First-principles data

Compound	Symmetry	Functional	Formation energy [eV/atom]
Ti3V5O16	Cm, no. 8	r²SCAN+U	-2.65
Gd2Si2O7	P21/c, no. 14	r2SCAN meta-GGA	-3.43
NaMo3Si6N12	P-62m	r²SCAN+rVV10	-1.08
KSm2AsS2	P-3m1, no. 164	r²SCAN+rVV10	-2.05